formula & symmetry & case & method & remark & result \\
\hline
cubic indium nitride & - & sodium-for-indium substitution, site fraction 1/16 & r²SCAN+D4 & - & net spin moment of the cell 2.002 μB; largest spin moment on one atom 0.341 μB \\
perovskite YGaO$_{3}$ & - & zinc-for-gallium substitution, site fraction 1/8 & DFT-PBEsol & - & net spin moment of the cell 1 μB; largest spin moment on one atom 0.156 μB \\
copper(I) dicyanamide & Cmcm, no. 63 & germanium-for-nitrogen substitution (next to 1 C), site fraction 1/24 & rev-vdW-DF2 & - & net spin moment of the cell 1.001 μB; largest spin moment on one atom 0.165 μB \\
3C-silicon carbide & F$\bar{4}$3m, no. 216 & bromine-for-carbon substitution, Br doping level: 6.25% & DFT-r2SCAN & doubtful & net spin moment of the cell 0.218 μB; largest spin moment on one atom 0.003 μB \\
Mo$_{4}$SSe$_{2}$Te$_{5}$ & P3m1, no. 156 & neutral vacancy on the selenium sublattice (site 2 of 2), cell size N$_{atoms}$ = 36 & DFT-r2SCAN & doubtful & net spin moment of the cell 0.122 μB; largest spin moment on one atom 0.038 μB \\
InAlI$_{4}$ & P2$_{1}$/m, no. 11 & neutral vacancy on the indium sublattice, cell size N$_{atoms}$ = 24 & DFT (LDA) & - & net spin moment of the cell 1.002 μB; largest spin moment on one atom 0.252 μB \\
Mo$_{2}$VSe$_{2}$Te$_{4}$ & P3m1, no. 156 & bismuth-for-selenium substitution (site 1 of 2), site fraction 1/8 & TM & doubtful & net spin moment of the cell 3 μB \\
CrZnSF$_{5}$ & P1, no. 1 & neutral oxygen interstitial, cell size N$_{atoms}$ = 32 & DFT (LDA) & - & net spin moment of the cell 12 μB; largest spin moment on one atom 2.956 μB \\
CsNaSe & P4/nmm, no. 129 & neutral hydrogen interstitial, cell size N$_{atoms}$ = 24 & PBEsol+SOC & - & net spin moment of the cell 0.999 μB; largest spin moment on one atom 0.181 μB; largest orbital moment on one atom, in size 0.007 μB \\
Sr4BiTe2Br & I4/mmm & neutral Br vacancy, 32-atom cell & optB88-vdW & doubtful: a missing or small moment may come from starting with too little spin, or none & net spin moment of the cell 0.000 μB; largest spin moment on one atom 0.000 μB \\
scheelite-type LuVO4 & I41/a & Ca substituting for Lu, 1 in 4 & DFT-PBEsol & - & net spin moment of the cell 0.921 μB; largest spin moment on one atom 0.082 μB \\
Ga$_{7}$Te$_{10}$ & R32, no. 155 & iron-for-tellurium substitution (site 1 of 5), site fraction 1/20 & DFT-PBEsol & - & net spin moment of the cell 2 μB; largest spin moment on one atom 2.035 μB \\
CsNaPb$_{2}$Br$_{6}$ & R3, no. 146 & neutral vacancy on the bromine sublattice (site 2 of 2), cell size N$_{atoms}$ = 30 & optB86b-vdW & - & net spin moment of the cell 1 μB; largest spin moment on one atom 0.420 μB \\
WMo$_{3}$SSe$_{7}$ & P3m1, no. 156 & neutral molybdenum-on-selenium antisite (site 3 of 7), cell size N$_{atoms}$ = 36 & rVV10 & - & net spin moment of the cell 2 μB; largest spin moment on one atom 1.332 μB \\
wurtzite magnesium telluride & P6$_{3}$mc, no. 186 & iron-for-magnesium substitution, site fraction 1/24 & r²SCAN+rVV10 & - & net spin moment of the cell 4 μB; largest spin moment on one atom 3.494 μB \\
eulytine (bismuth orthosilicate) & - & hydrogen-for-oxygen substitution, site fraction 1/24 & DFT-r2SCAN & - & net spin moment of the cell 1 μB; largest spin moment on one atom 0.185 μB \\
BaAu2O2 & I41/amd & neutral H interstitial, 30-atom cell & TASK & - & net spin moment of the cell 1.008 μB; largest spin moment on one atom 0.237 μB \\
Na2CuAs & Cmcm & neutral Cu vacancy, 32-atom cell & SCAN+rVV10 & doubtful: the moment doesn't fit the electron count, so bands are partly filled on this k-mesh & net spin moment of the cell 0.605 μB; largest spin moment on one atom 0.110 μB \\
K2NiF4-type barium orthostannate & - & bismuth-for-tin substitution, site fraction 1/5 & WC & - & net spin moment of the cell 0.980 μB; largest spin moment on one atom 0.199 μB \\
SnGeSi$_{4}$N$_{8}$ & I$\bar{4}$, no. 82 & neutral vacancy on the tin sublattice, cell size N$_{atoms}$ = 56 & DFT-PBEsol & - & net spin moment of the cell 4 μB \\
Sr3Mn2O7 & I4/mmm & neutral Mn vacancy, 48-atom cell & BEEF-vdW & not the ground state & net spin moment of the cell 17 μB; largest spin moment on one atom 2.599 μB \\
cotunnite-type calcium fluoride & - & sodium-for-calcium substitution, site fraction 1/8 & DFT-PBEsol & - & net spin moment of the cell 1 μB; largest spin moment on one atom 0.137 μB \\
Ca$_{2}$MnSe$_{3}$ & Cmcm, no. 63 & gallium-for-manganese substitution, site fraction 1/6 & DFT-PBEsol & - & net spin moment of the cell 24 μB; largest spin moment on one atom 4.019 μB \\
K$_{2}$NaAlP$_{2}$ & Ibam, no. 72 & barium-for-potassium substitution, site fraction 1/8 & r²SCAN+rVV10 & doubtful: the moment doesn't fit the electron count, so bands are partly filled on this k-mesh & net spin moment of the cell 0.778 μB; largest spin moment on one atom 0.117 μB \\